Simulation summary

gaseous Ta(OH)2⁻, triplet, anion of: dihydroxotantalum
functional: ωB97X-D3(BJ)
Hirshfeld charge on the Ta atom: -0.41 e
Hirshfeld charge on each hydroxo ligand: -0.30 e
Hirshfeld spin population on the Ta atom: 2.00
Hirshfeld spin population on each hydroxo ligand: 0.00

native oxide of tungsten, modeled as amorphous WO3 with 4.1 OH per nm², tetrakis(dimethylamido)hafnium adsorbed on a full inhibitor layer of (dimethylamino)trimethylsilane (bound by SiMe3(NMe2) + H* → SiC3H9* + C2H7N; 2.7 per nm²), less one molecule per cell,, 1.46 nm² cell
functional: transition-state theory on r2SCAN+rVV10
remark: not checked against measurements; one patch of a glass that a learned potential made; with estimated vibrations
Arrhenius activation energy of molecular desorption (250 °C): 0.65 eV
log10 of the prefactor of molecular desorption in s⁻¹ (250 °C): 19.1
log10 of the rate constant of molecular desorption in s⁻¹ (150 °C): 11.3
log10 of the rate constant of molecular desorption in s⁻¹ (250 °C): 12.8

gas-phase dissociative ionization e⁻ + ZnH(OMe) → Zn(OMe)⁺ + H + 2 e⁻
functional: CCSD(T)//ωB97X-D3(BJ)
remark: not checked against measurements
thermochemical threshold energy at 0 K: 11.80 eV

wurtzite AlN with a V_Al–O_N pair at the 180° (10-10) domain boundary, the zigzag inversion boundary IDB*, charge -2, defect at (0.333, 0.667, 0) and (0.333, 0.667, -0.5) of the non-polar parent's cell, one defect per 93 Å² of wall
functional: r2SCAN on r2SCAN+rVV10 geometries
remark: not checked against measurements; the defect partly reverses its neighbours; uncorrected for its images' field, which can attract the wall
binding energy to the wall (positive if they attract): 0.139 eV
size of its energy difference between the two domains: 0.847 eV